Q: What does HSE06 give for KMnCl3 [P-1]?
A: The calculated largest Eg near the Fermi energy is 5.530 eV, the calculated energy separation between the highest filled and lowest empty states is 5.530 eV and the highest spin moment of any atom is 4.463 μB.
Experimentally, KMnCl3 (α, Pnma) has an ordered moment of 4.6 μB (for Mn).

Q: What does PBEsol give for barium copper silicide (BaCu2Si) [Pmmn]?
A: The compression modulus is 62 GPa.

Task: estimate the PET-MAD-S 1.6 (machine-learned potential) result for Sc4Zn6SiGe [Fmm2].
Answer: V/N 17.0 Å³ per atom

Task: estimate the r2SCAN+SOC result for hafnium on the calcium site (Hf(Ca)) in intermetallic Ca2MgCu3Sn4 [C222] (1 in 6).
Answer: density of states N(E) averaged over approximately EF ± 0.4 eV 0.309 states/eV per atom

Q: What does r²SCAN give for Ta2Mo3Fe [R-3m]?
A: The density of states N(E) averaged over approximately EF ± 0.4 eV is 0.743 states/eV per atom, the spin polarisation of the electronic states near the Fermi level is 13.84 % and the highest spin moment of any atom is 2.725 μB.

Q: What does r2SCAN-L give for W substituting for Hf in ScHfPt4In2 [P-6m2] (1 in 4) (remark: doubtful: it includes the strain energy of another functional's geometry)?
A: The energy of substitution is 3.50 eV.

Q: What does r²SCAN give for phosphorus on the oxygen site (P(O)) (4-fold site) in platinum silver bismuth oxide (PtAgBi2O6) [R3] (1 in 18)?
A: The energy of substitution is 2.03 eV.

Q: What does r²SCAN give for Na6H2ClF3 [Cm]?
A: The Na3HF2–Na3HCl2 mixing energy (P-3m1 endmembers as reference) is 41.19 meV per atom.

Task: estimate the LDA result for a (110) slab of yttrium hafnium nitride (Y4HfN5) [I4/m] (10.7 Å film).
Answer: density of states N(E) averaged over approximately EF ± 0.2 eV 0.165 states/eV per atom

Task: estimate the r²SCAN result for the Ga2GeTe(110) surface [I-42d] (12.6 Å film).
Answer: ionization energy 4.81 eV

Task: estimate the r2SCAN+SOC result for NbW3Mo6 [P21/m].
Answer: density of states N(E) averaged over approximately EF ± 0.4 eV 0.475 states/eV per atom

Task: estimate the HSE06 result for a neutral scandium vacancy (V(Sc)) in barium scandium niobium oxide (Ba3Sc2NbO9) [P-3m1] (30-atom cell).
Answer: density of states N(E) averaged over approximately EF ± 0.4 eV 0.585 states/eV per atom

Q: What does PBEsol give for a (010)-oriented film of palladium nickel phosphide (PdNi2P) (about 8 Å thick (on the ordered crystal's own axes), with Li for the outermost Pd)?
A: The mean nearest-neighbor separation is 2.251 Å, the thickness excluding van der Waals radii is 7.465 Å and the nearest-neighbour separation between a substitutional atom and the host film is 2.496 Å.

Q: What does r²SCAN give for the (11-20) surface of Ba2Pd6GaAl [R-3] (10.0 Å film)?
A: The work function φ is 3.61 eV.

Q: What does MEAM (force field) give for intermetallic V5Pd [C2/m] (remark: doubtful: it relaxed to a cell whose proportions differ from the given one's by over 8%)?
A: The compression modulus is 175 GPa.

Q: What does PBEsol give for Mn5Fe [Cmmm] (remark: doubtful)?
A: The formation energy per atom is -0.02 eV atom⁻¹.